TiCuGa₂ (P4/mmm, No. 123) / RPA on RPBE's orbitals, for r²SCAN+rVV10's lowest face / surface energy by the RPA 1.84 J/m²
Mn₅Ga₂Si (C2/m, No. 12) / r2SCAN / largest atomic moment 3.61 μB / magnetisation 0.78 T / size of the spin polarisation at Fermi level 52 % / lead of parallel spins over the best other order -95 meV per magnetic atom
NpSe₃ (P2₁/m, No. 11) / r²SCAN+rVV10 / shear modulus 16 GPa / Young's modulus 42 GPa
La₂MgGeO₆ (R-3, No. 148), (11-20)-oriented surface / r2SCAN / semilocal electron affinity 1.68 eV / semilocal ionisation energy 6.65 eV
InNb₃O₉ (P2₁, No. 4) / r2SCAN / volume 12.1 Å³/atom
tetragonal YC2 (I4/mmm) / r2SCAN / density 4.49 g/cm³ / energy above competing phases 56 meV/atom / cohesive energy 6.81 eV/atom / states at Fermi level 0.25 per eV per atom; vs measured: density 4.58 g/cm³ (X-ray density), cohesive energy 6.81 eV per atom (tetragonal, atomization energy from thermochemical data at 298 K)
LiGeTe2 (P-1), (012) surface / r²SCAN+rVV10 (remark: perhaps lowered by a distortion) / surface energy 0.46 J/m2
CdAu2SiO4 (I-4) / HSE06 / calculated band gap 0.46 eV
Y₃GaTe₂ (C2/m, No. 12) / r²SCAN+rVV10 / net magnetic moment 0.00 μB/atom
Nd2PtO4 (Cmce) / r2SCAN (remark: 4f moments left out) / net magnetic moment 0.00 μB/atom
SrIn2P2 (P63/mmc) / the Wannier-Mott model (on r²SCAN's masses and permittivity) (remark: by the Wannier-Mott model) / calculated binding energy of the exciton that the optical gap counts 0.01 eV
LiNi₃Si (Cmcm, No. 63) / r2SCAN / net magnetic moment 0.00 μB/atom
Ca₃Co₂Ge₃O₁₂ (Ia-3d, No. 230) / r²SCAN+U / bulk modulus 140 GPa
TmBi₂O₄I (P4/mmm, No. 123) / G0W0 from r²SCAN (remark: 4f levels left out) / calculated band gap by G0W0 2.81 eV
In₄GeSe₄ (Pa-3, No. 205), interstitial zinc atom (Znᵢ) / a hydrogen-like model (on r²SCAN's band mass) (remark: a hydrogen-like estimate) / defect's donor level, below the conduction-band bottom 0.01 eV / defect's deepest level, from the nearer band edge 0.04 eV
AlAsO3 (R-3), (0001) surface / r²SCAN+rVV10 / surface energy 0.13 J/m2
Th₅GeS₄ (Immm, No. 71) / r2SCAN / net magnetic moment 0.00 μB/atom
ScPtAl5 (P4/mmm) / r2SCAN / density 5.18 g/cm³ / energy above competing phases 37 meV/atom / cohesive energy 4.63 eV/atom / states at Fermi level 0.29 per eV per atom
Zr₅Pb₃Sn (P6₃/mcm, No. 193), (10-12)-oriented surface / r2SCAN / surface energy 1.36 J/m2
BaHf(BO₃)₂ (R-3c, No. 167) / r2SCAN / net magnetic moment 0.00 μB/atom
Hg₂ZnTe₃ (Cc, No. 9), interstitial hydrogen atom (Hᵢ) / a hydrogen-like model (on r²SCAN+rVV10's band mass) (remark: a hydrogen-like estimate) / defect's donor level, below the conduction-band bottom 0.00 eV / defect's deepest level, from the nearer band edge 0.00 eV
Cs₃CdTe₃ (C2/m, No. 12) / r²SCAN+rVV10 / net magnetic moment 0.00 μB/atom
Sc₅Pd₂Ga₅ (Immm, No. 71), (103)-oriented surface / r2SCAN / work function 3.79 eV
zinc blende BP (F-43m, No. 216) / derived from a search for surface states (r²SCAN) / share of the crystal's semilocal gap that the face keeps 42 %